First-principles data

a-SiO<sub>2</sub> with a surface OH coverage of 4.1 per nm², reaction O-H* + Hf(NEtMe)4 → O-Hf(NEtMe)3* + HNEtMe (Hf(NEtMe)4 = tetrakis(ethylmethylamido)hafnium) at a full inhibitor layer of (dimethylamino)trimethylsilane (bound by SiMe3(NMe2) + H* → SiC3H9* + C2H7N; 2.8 per nm²), less one molecule per cell,, 1.45 nm² cell, gas at 10 Pa by transition-state theory on HSE06-D3(BJ)//r2SCAN+rVV10 (remark: not checked against measurements; from a constrained structure, not a true saddle; one patch of a glass that a learned potential made; the slab has a lower form; with estimated vibrations) → log10 of net reaction events per site per second at 150 °C, disregarding competing reactions -3.5, log10 of net reaction events per site per second at 250 °C, disregarding competing reactions -4.4, log10 of net reaction events per site per second at 350 °C, disregarding competing reactions -4.9
a-InGaZnO<sub>4</sub> (low density, 5.53 g/cc), O atom (neighbours Ga at 1.86 Å (which has 4 O), Zn at 2.01 Å (3 O), Zn at 2.04 Å (4 O), In at 2.56 Å (6 O); 2.45 Å from the defect) at an O vacancy (charge +2; the missing O was bonded to 2 Ga and 2 Zn; nearest metals Zn at 2.1 Å, Ga at 2.3 Å, Ga at 2.4 Å, Zn at 2.4 Å and Ga at 2.9 Å) by HSE06 on r2SCAN geometries (remark: such values missed their lab check; a learned potential made the glass) → ¹⁷O quadrupolar coupling constant C_Q 4.88 MHz, electric field gradient asymmetry parameter 0.46
transformation of Si(CH<sub>3</sub>)<sub>3</sub>(OSiF<sub>3</sub>) plus HF into Si(OH)(CH<sub>3</sub>)<sub>3</sub> plus SiF<sub>4</sub> under aqueous conditions, undissociated molecules at 1 mol/L in pure water, no explicit solvent by PBE0-D3(BJ)/SMD//B3LYP-D4 (remark: checked against only a few measurements; the continuum hydrates HF too weakly) → change in Gibbs energy on reaction at 25 °C 2.4 kJ mol⁻¹
Sb cluster with 4 atoms on Ti(0001), lowest form found, unreacted with the surface by PBEsol (remark: the same calculation in r2SCAN+rVV10 missed its lab check; the program warned about an electronic state; the slab's magnetism may be an artefact) → cluster binding energy per atom vs. separated adatoms on the surface (positive = bound) -0.04 eV, single-atom removal energy, referenced to an isolated adatom on the surface -0.13 eV, cluster binding energy per atom with respect to atoms in vacuum (> 0 if bound) 4.80 eV, fragmentation energy into adsorbed clusters of 2 and 2 atoms -0.10 eV
diamond cubic Si (Fd-3m), B on Si's site, charge -1, Td symmetry, local vibrational mode: the only one, 3-fold degenerate by r2SCAN → Δω<sub>harm</sub> (¹¹B→¹⁰B at defect B) 23.9 cm⁻¹
m-hafnium oxide, substitutional Se impurity at the O site (SeO), in its lowest form at each charge by HSE06 (remark: not checked against measurements) → minimum principal component of the elastic dipole tensor for q = 0 (positive = expansive) -1.1 eV, intermediate eigenvalue of the elastic dipole tensor in charge state 0 (positive for lattice expansion) 11.3 eV, maximum eigenvalue of the elastic dipole tensor P<sub>ij</sub> for q = 0 (positive = expansive) 29.2 eV
gas-phase dissociation Ta(SiMe3)Cl4⁻ → TaCl4 + SiMe3⁻ by ωB97M-V//ωB97X-D3(BJ) (remark: not checked against measurements) → ΔE<sub>diss</sub>(0 K) 3.51 eV
bare C54-phase TiSi<sub>2</sub>(001), surface Ti atom (bonded to 2 H and 7 Si; level with the adsorbate-free surface's top heavy atom) beside intact adsorbed trisilylamine, coverage 0.64 per nm² by r2SCAN+rVV10 (remark: the thin slab distorts; the surface is metastable, as it has a lower form; at best metastable, as a reacted form is lower; a bond of the surface opens) → minimum Ti–H bond length 1.89 Å, longest Ti–H bond length 2.01 Å, minimum Ti–Si bond length 2.58 Å, longest Ti–Si bond length 2.88 Å
aqueous-phase reaction of H<sub>2</sub>F<sub>3</sub>⁻ with GeH<sub>2</sub>(GeH<sub>3</sub>)-GeH<sub>3</sub> (Ge cluster model) that breaks the Ge-Ge bond, 3 further explicit waters, etchant at 1 mol/L, direct path with no adduct by ωB97M-V/SMD//B3LYP-D4 (remark: this method missed its lab check; ωB97M-V's barriers for Ge and SiGe are far above those from measured etch rates) → gas-phase electronic component of the free-energy barrier at 25 °C 77.4 kJ mol⁻¹, continuum solvation correction ΔΔG_solv to the free-energy barrier at 25 °C 26.0 kJ mol⁻¹, zero-point correction to the Gibbs free energy barrier at 25 °C -7.2 kJ mol⁻¹, thermal enthalpy contribution to ΔG‡ at 25 °C 3.0 kJ mol⁻¹, −TΔ‡S (25 °C) 48.6 kJ mol⁻¹
bare TiN(100), O atom (bonded to C, and to Ti of the surface; O-C 1.17 Å, O-surface Ti 2.50 Å) of intact adsorbed tricarbonyl(2,3-dimethylbutadiene)ruthenium, coverage 0.86 per nm² by r2SCAN+rVV10 → z coordinate relative to the highest non-hydrogen atom of the slab without adsorbate 2.4 Å
gaseous CCl2Br, name: bromodichloromethyl radical by CCSD(T)//ωB97X-D3(BJ) (remark: not checked against measurements) → vertical ionisation energy (VIE) 8.36 eV, vertical electron affinity (VEA) 0.87 eV, adiabatic EA 2.19 eV, E(neutral) − E(anion) at the anion's equilibrium geometry 3.20 eV
H<sub>2</sub>O* + F* -> HF* + OH* on Ru (0001) by optB88-vdW//rev-vdW-DF2 (remark: not checked against measurements) → reaction energy E<sub>rxn</sub>, non-interacting separate adsorbates 0.29 eV